First-principles data

crystal, space group, functional, remark, result
cubic Y2O3 (110) covered by tetragonal InGaSb2 (112) [zincblende (110)], -, r2SCAN+rVV10, -, ideal work of separation 0.532 J/m^2; closest atomic contact across the interface 1.87 angstrom; interfacial dipole 1.41 eV
a-ZrO2/Ta3V interface, -, r2SCAN meta-GGA, a learned potential made the glass; this method failed a lab check: effective work function on HfO₂, effective work function (EWF) 4.05 eV
Ti3AlC2, P63/mmc, r2SCAN meta-GGA, -, enthalpy of formation -0.9 eV/atom
Fm-3m NdS(100) on Pmna PdP2O6(010), -, r2SCAN+rVV10, -, closest atomic contact across the interface 2.30 angstrom
cubic CaO (100)/scheelite-type CaZnF4 (001) junction, -, r2SCAN+rVV10 with HSE06 band edges, -, valence-band edge of CaO above that of CaZnF4 4.24 eV; conduction-band edge of CaO above that of CaZnF4 1.72 eV
I41/amd YSi2(103) on Ibam SiSe2(100), -, r2SCAN+rVV10 with HSE06 band edges, this method failed a lab check: a barrier's change between two metals on one substrate, φBn 0.445 eV; φBp 2.21 eV
Ni3Ge/SiGe (001) interface, -, r2SCAN meta-GGA, -, interfacial energy σ 0.747 J/m^2
PtO2/SnS vdW heterojunction, -, r2SCAN+rVV10, -, interlayer binding energy 22.2 meV/Å^2; d_int 2.81 angstrom; interfacial dipole 0.882 eV
a-SiO2/InMo interface, -, r2SCAN with HSE06 band edges, a learned potential made the glass; doubtful, φBp 4.99 eV
MoSeTe/Mo0.25W0.75Se2 vdW heterojunction, -, r2SCAN+rVV10 with HSE06 band edges, this method failed a lab check: barrier for holes, valence-band edge of Mo0.25W0.75Se2 above that of MoSeTe -0.321 eV
WSTe/MoSTe vdW heterojunction, -, r2SCAN+rVV10 with HSE06 band edges, -, conduction-band edge of WSTe above that of MoSTe 0.275 eV
CdCl2 on SnSb2Te4, -, r2SCAN+rVV10 with HSE06 band edges, this method failed a lab check: barrier for holes, valence-band edge of SnSb2Te4 above that of CdCl2 3.93 eV
NaCl-type HoS (100) covered by tetragonal WB (112), -, r2SCAN+rVV10, -, ideal work of separation 2.10 J/m^2; closest atomic contact across the interface 2.42 angstrom; Φ(WB) − Φ(HoS) 2.50 eV
"tetragonal RbN3 (100)/TiO2 (110) (P42/mnm) junction, coincidence cell 3", -, r2SCAN+rVV10 with HSE06 band edges, -, valence-band edge of RbN3 above that of TiO2 0.126 eV; conduction-band edge of RbN3 above that of TiO2 2.31 eV
Sb (0001) on CaO (001), -, r2SCAN+rVV10, this method failed a lab check: a work of adhesion's change between two substrates, ideal work of separation 0.350 J/m^2; work of adhesion (capped at twice the metal surface energy) 0.353 J/m^2; angle of contact 79.9 °
"NiAs-type RhTe (10-11) covered by body-centered cubic Li (110), coincidence cell 3", -, r2SCAN+rVV10, -, ideal work of separation 1.66 J/m^2; closest atomic contact across the interface 2.50 angstrom; Φ(Li) − Φ(RhTe) -1.20 eV
1L PtTe2 in contact with 1T-TaS2, -, r2SCAN+rVV10 with HSE06 band edges, "this method failed a lab check: a barrier's change between two contacts, against spectra", φBn 0.851 eV; φBp -0.200 eV
orthorhombic CaZrO3 (001) covered by orthorhombic LaScO3 (001), -, r2SCAN+rVV10, -, ideal work of separation 2.98 J/m^2; closest atomic contact across the interface 2.10 angstrom; interfacial dipole -0.0431 eV
trigonal MgI2 (01-11) covered by cubic SiGe (110), -, r2SCAN+rVV10, -, ideal work of separation 0.495 J/m^2; closest atomic contact across the interface 2.64 angstrom; interfacial dipole 0.118 eV
a-Ho0.7Si0.3O1.41N0.16/GaN, -, r2SCAN with hybrid band edges, a learned potential made the glass; 4f levels left out, ΔEv (barrier for holes from GaN into Ho0.7Si0.3O1.41N0.16) 0.602 eV
hexagonal C (0001)/tetragonal AlInAs2 (100) [zincblende (110)] stack, -, r2SCAN+rVV10 with HSE06 band edges, this method failed a lab check: a barrier's change between two metals on one substrate, φBn 0.468 eV; φBp 0.930 eV
tetragonal CuGaS2 (110) covered by cubic ScPdSb (110), -, r2SCAN+rVV10, -, ideal work of separation 1.15 J/m^2; closest atomic contact across the interface 2.40 angstrom; interfacial dipole -0.840 eV
rhombohedral Bi2GeTe4 (0001) covered by face-centered cubic Pt (111), -, r2SCAN+rVV10, -, closest atomic contact across the interface 2.53 angstrom; interfacial dipole 1.16 eV
P63/mmc Mg(10-11) on Pm-3m TiRu(110), -, r2SCAN+rVV10, -, ideal work of separation 2.64 J/m^2; closest atomic contact across the interface 2.67 angstrom; Φ(Mg) − Φ(TiRu) -0.751 eV